Compound & Case & Theory & Remark & Result \\
\hline
Bi migration along the Ti-terminated Cu(111)/TiN(111) coincidence interface & matched at 4:3 surface cells, rotated by 30°, TiN strained by -2.4% and -2.4% & r²SCAN & this method missed its lab check; an idealized interface & Bi–V pair migration energy along [-101] (Cu sites) 0.81 eV; Bi–V pair migration energy along [1-21] (Cu sites) 0.81 eV \\
Bi diffusion along the Σ5 (310)[001] symmetric tilt grain boundary in fcc Cu & - & RPBE & the same calculation in r2SCAN missed its lab check & Bi–V pair migration energy along [001] (Cu sites) 1.64 eV; E$_{m}$ of the Bi interstitial/interstitialcy along [001] 1.34 eV; E$_{m}$ of the Bi interstitial/interstitialcy along [1-30] 1.49 eV \\